DFT results

Task: estimate the MACE-MPA-0 (machine-learned potential) result for La2NiRhGe6 (Amm2).
Answer: G<sub>Hill</sub> 44.02 GPa, E<sub>Hill</sub> 114.8 GPa, maximum phonon frequency at Γ (simulation cell) 242.0 1/cm, energy relative to the composition-weighted average of LaRhGe<sub>3</sub> and LaNiGe<sub>3</sub> in their I4mm forms -8.279 meV per atom, isotropic Poisson ratio (VRH) 0.304 and polycrystalline longitudinal sound velocity 4.606 km/s

Q: What does PBEsol on HSE06 bands + spin-orbit coupling give for SiC (Pnnm)?
A: The direction-averaged μ<sub>e</sub> at 300 K is 1904 cm² V⁻¹ s⁻¹ and the hole mobility at 300 K averaged over x, y and z is 803.4 cm² V⁻¹ s⁻¹.
When SiC (4H, P63mc) is measured, the electron mobility is 950 cm²/(V s) (300 K, drift mobility) and the hole mobility is 115 cm²/(V s) (298 K, undoped).

Q: What does r²SCAN give for tetragonal YIr<sub>2</sub>B<sub>2</sub>C (I4/mmm)?
A: The ab-plane electron-phonon resistivity at 300 K is 13.07 μΩ-cm, the ρ<sub>c</sub> (phonon-limited, 300 K) is 19.23 μΩ-cm, the λ<sub>ep</sub> is 0.365 and the electron MFP at 300 K is 9.117 nm.

Task: estimate the HSE06+BSE result for CsKZrF6 (P312) (-3% biaxial strain in the (10-10) plane).
Answer: binding energy of the first direct exciton 3.792 eV, lowest bright exciton energy 6.104 eV and refractive index at 589 nm including excitonic effects 1.503

Task: estimate the PET-MAD-S 1.6 (machine-learned potential) result for tetragonal MgAg<sub>2</sub>SiSe<sub>4</sub> (I-42m) (+1.5% uniaxial strain along [001]).
Answer: total energy per atom referenced to zero strain 0.659 meV per atom and uniaxial normal stress (compression negative) 0.564 GPa

Q: What does HSE06 give for orthorhombic Na<sub>2</sub>PdO<sub>2</sub> (Cmc2<sub>1</sub>)?
A: The heat of formation is -1.14 eV per atom.

Task: estimate the r2SCAN+rVV10 result for Sr2Cu2CdO2Se2 (I4/mmm).
Answer: V/N 17.9 Å^3/atom

Q: What does BLYP give for tetragonal V<sub>3</sub>Ni<sub>2</sub> (I4/mmm)?
A: The electronic density of states near the Fermi level (within about 0.2 eV) is 1.019 states/eV per atom.

Task: estimate the Stillinger-Weber (force field) result for orthorhombic Zn<sub>4</sub>SSe<sub>2</sub>Te (Pmm2).
Answer: V/N 23.6 Å^3/atom

Q: What does r²SCAN give for monoclinic Hg<sub>7</sub>S<sub>2</sub>Se<sub>2</sub>Te<sub>3</sub> (C2/m)?
A: The V/N is 25.0 Å^3/atom.

Task: estimate the MS0 result for trigonal Pd<sub>3</sub>InCu<sub>2</sub> (P-3m1).
Answer: electronic density of states near the Fermi level (within about 0.2 eV) 0.559 states/eV per atom

Q: What does HSE06 give for Cd4Pb2Se3STe2 (C2)?
A: The V/N is 33.8 Å^3/atom.

Q: What does MACE-MPA-0 (machine-learned potential) give for MgTiZnPt (F-43m)?
A: The V/N is 15.8 Å^3/atom.

Task: estimate the DD-r2SCANH result for tetragonal Sr<sub>2</sub>MnSnO<sub>6</sub> (I4/m) (+2.4% biaxial strain in the (001) plane).
Answer: largest atomic spin magnetic moment 2.890 Bohr magnetons

Q: What does PBEsol give for hexagonal AgF<sub>3</sub> (P6<sub>3</sub>22) (on the lattice of CuF3)?
A: The frequency of the lowest Γ-point optical mode (negative values denote imaginary frequencies) is 84.66 1/cm.

Task: estimate the r²SCAN result for Mg2Zn4S2Te3Se (C2).
Answer: effective mass of electrons 0.17 m_e